Q: What does DD-RSH-CAM give for the point defect Fᵢ in zinc-blende ZnS (F-43m) (remark: a lower state may be missing; this method missed its lab check)?
A: The most positive stable charge state is 1 e and the lowest stable net charge is -1 e.

Q: What does rev-vdW-DF2 give for H abstraction from CH₃CH₂I* forming CH₂CH₂I* and H* on Ru(0001) functionalized with 2.5 acac per nm² (1.59 nm² cell, acac: acetylacetonate) (remark: not checked against measurements; an adsorbed state may be short-lived)?
A: The reaction energy relative to isolated adsorbed species, without coadsorbate interactions is 1.11 eV.

Q: What does PBEsol ΔSCF on r²SCAN+rVV10 geometries give for an N atom (in C2H6N; bonded to 2 C, and to Si of the surface) of reacted ZrCp(NMe2)3 (split into C9H17N2Zr (on O) and C2H6N (on Si)) on dried non-crystalline SiO₂ with strained, surface-exposed Si and free OH at an areal density of 1.4 nm⁻² (θ = 0.69 nm⁻²) (remark: not checked against measurements; one small patch, and a learned potential made the glass; the surface is metastable, as it has a lower form; other products may be lower)?
A: The nitrogen 1s core-level binding-energy shift relative to gas-phase CpZr(NMe2)3 N bonded to 2 C and Zr, averaged over 3 atoms is 1.28 eV.

Q: What does rev-vdW-DF2 give for an ordered monolayer of the carboxylic acid C12H25NO2 (R-COOH → RCOO* + ½ H2, R = 11-aminoundecyl) on bare Rh(111) (4.02 molecules per nm², 1 per cell) (remark: this kind of calculation missed its lab check; such tilts were far too large)?
A: The tail-group tilt (from surface normal) is 45 deg.

Q: What does binary-encounter-Bethe (BEB) theory on Hartree-Fock orbitals with an ωB97M-V threshold give for gaseous CoCp(CO)(NMe3) (name: carbonyl(cyclopentadienyl)(trimethylamine)cobalt) (remark: not checked against measurements; a ground state's spin is unsure)?
A: The electron-impact total ionization cross section (TICS) at 50 eV is 23.6 Å², the electron-impact total ionization cross section (TICS) at 70 eV is 25.7 Å², the electron-impact total ionization cross section (TICS) at 100 eV is 25.7 Å², the electron-impact total ionization cross section (TICS) at 200 eV is 21.4 Å², the electron-impact total ionization cross section (TICS) at 500 eV is 13.2 Å² and the electron-impact total ionization cross section (TICS) at 1000 eV is 8.13 Å².

Q: What does DFT (r2SCAN) give for cobalt metal (Fm-3m) (under (111)[-1-12] shear, all other stress components relaxed) (remark: the same calculation in PBEsol missed its lab check; the functionals may not fail in the same way; in PBEsol an instability sets in before the peak)?
A: The ideal shear strength (ISS) taken as the first peak in true stress is 15.2 GPa.

Q: What does LAK on r²SCAN geometries give for an O atom (bonded to 4 Zn; to 1 In and 3 Zn without the defect; 3.93 Å from the defect) at an O vacancy with one H 3.5 Å away (charge -1; as H on metal; the missing O was bonded to 1 In and 3 Zn; the metals nearest to the vacant site are In at 1.6 Å, Zn at 1.9 Å, Zn at 2.6 Å, Zn at 2.6 Å and Zn at 3.0 Å) in amorphous ternary oxide containing indium and zinc in a mole ratio of 1 to 5 (remark: such values missed their lab check; a learned potential made the glass; metals trap two of the electrons, and in HSE06 such forms are almost never as stable as charge +1; includes a lasting rearrangement of the glass)?
A: The NQCC C_Q for ¹⁷O is -2.04 MHz.

Task: estimate the rev-vdW-DF2 result for the band of the Hf-Cl stretch of Cl bonded to Hf (the lower in wavenumber of 2 such; one mode per cell) at the reacting site after the step N-H* + HfCl4 → N-HfCl3* + HCl on m-HfO₂(001), aminated, with bridging NH₂ and bridging OH densities of 3.8 and 3.8 per nm² respectively (1.1 nm² surface cell) (remark: the product may have lower forms).
Answer: mean length of the bonds involved in the stretch 2.404 Å

Q: What does DFT (LDA) give for Ba-alloyed rock-salt CaO containing 1 Ba in place of Ca per 16 formula units (σ = 0, SG Im-3m, axes labelled so that a_pc ≤ b_pc ≤ c_pc) (remark: the same calculation in PBEsol on the r2SCAN+rVV10 structure missed its lab check)?
A: The a-axis high-frequency permittivity ε_∞ is 3.93, the high-frequency dielectric constant along b is 3.93 and the cc component of the high-frequency dielectric tensor ε_∞ is 3.93.

Q: What does TASK on r²SCAN geometries give for InAlP₂ (space group P-4m2) in which Ge replaces 6.25% of the In atoms (6.8×10²⁰ cm⁻³) (ordered alloy supercell, periodic charge-neutral doping, pristine r2SCAN lattice constants, SOC not included) (remark: not checked against measurements)?
A: The VBM energy of the doped crystal relative to the pristine VBM, after alignment at the host cores is -0.028 eV, the unfolded spectral weight of the valence band maximum is 98 %, the percentage contribution of germanium to the valence band maximum (VBM) is 0.4 %, the minority-spin VBM minus majority-spin VBM is 0.017 eV, the doping-induced conduction band edge shift (aligned at the host cores) is -0.062 eV and the spectral weight retained by the conduction band edge is 96 %.

Task: estimate the rev-vdW-DF2 result for the band of the C-C stretch of CH3 bonded to C (the 3rd highest in wavenumber of 3 such; 2 modes per cell) at the reacting site after the step N-H* + Mo(NtBu)2(NMe2)2 → N-Mo(NtBu)2(NMe2)* + HNMe2 on β-Si₃N₄(0001) with 6.0 NH₂/nm² and 6.0 NH/nm² (1.5 nm² surface cell) (remark: such values missed their lab check in r2SCAN+rVV10; the product may have lower forms).
Answer: intensity-weighted mean harmonic frequency 792 1/cm

Q: What does r²SCAN+rVV10 give for a (001)-oriented SrRuO₃/P4mm-PbTiO₃/SrRuO₃ heterostructure with RuO₂-terminated electrodes under short-circuit boundary conditions (PbO-terminated, 17 cation planes, SrRuO₃ cubic perovskite electrodes strained to the film, abrupt single domain, full Ca substitution in the top terminal plane, P toward the top interface) (remark: not checked against measurements; a band edge is near the Fermi level in r2SCAN+rVV10, so carriers may spill into the film)?
A: The out-of-plane polarization at the film center normalized to the bulk value is 69 %.